Computed values

- Ti3Co2Al (P4/mmm): r2SCAN heat of formation -0.4 eV atom⁻¹
- rhombohedral CsYBe₂F₈ (R32): r2SCAN heat of formation -3.7 eV atom⁻¹
- monoclinic Rb₃UI₂Br₆ (C2/m): r²SCAN+U heat of formation -1.6 eV atom⁻¹
- rhombohedral Ba₂CoIrGa₆ (R3̄m): r2SCAN heat of formation -0.5 eV atom⁻¹
- hexagonal Ca₂Au₂AsP (P6̄m2): r2SCAN heat of formation -1.0 eV atom⁻¹
- monoclinic Mg₂TiTaN₄ (P2/m): r2SCAN heat of formation -1.4 eV atom⁻¹
- orthorhombic KCuZrTe₂Se (Cmcm): r²SCAN+rVV10 heat of formation -1.1 eV atom⁻¹
- orthorhombic EuNi₂P₄ (Fddd): r2SCAN heat of formation -0.8 eV atom⁻¹
- trigonal ScCu₈Ga₃ (P3m1): r2SCAN heat of formation -0.1 eV atom⁻¹
- rhombohedral Mn₃CrO₈ (R3̄m): r²SCAN+U+rVV10 heat of formation -1.8 eV atom⁻¹
- cubic KEuPd₄ (F4̄3m): r2SCAN heat of formation -0.4 eV atom⁻¹
- hexagonal La₂Pd₂GeAs (P6̄m2): r2SCAN heat of formation -1.2 eV atom⁻¹
- monoclinic La₂NiAg₂ (C2/m): r2SCAN heat of formation -0.3 eV atom⁻¹
- TlSbTeSe (R3m): r²SCAN+rVV10 heat of formation -0.3 eV atom⁻¹
- orthorhombic CrOsO₄ (Cmmm): r²SCAN+U heat of formation -1.7 eV atom⁻¹
- orthorhombic Hf₂ZrP (Cmcm): r2SCAN heat of formation -0.9 eV atom⁻¹
- CsRbCl6 (P2/m): r²SCAN+rVV10 heat of formation -1.3 eV atom⁻¹
- PdPtTe3 (R-3m): r²SCAN+rVV10 heat of formation -0.4 eV atom⁻¹
- tetragonal PdAu₄Zn₃ (I4/mmm): r2SCAN heat of formation -0.2 eV atom⁻¹
- Rb2MnGeI6 (P1): r²SCAN+U+rVV10 heat of formation -1.0 eV atom⁻¹
- ZnC2H6 (P21/c): r²SCAN+rVV10 heat of formation -0.1 eV atom⁻¹
- orthorhombic LaYCoCu (Amm2): r2SCAN heat of formation -0.1 eV atom⁻¹
- rhombohedral K₂Ge(IO₃)₆ (R3̄): r2SCAN heat of formation -0.7 eV atom⁻¹
- monoclinic LiPuBr₅ (C2/c): r²SCAN+rVV10 heat of formation -1.6 eV atom⁻¹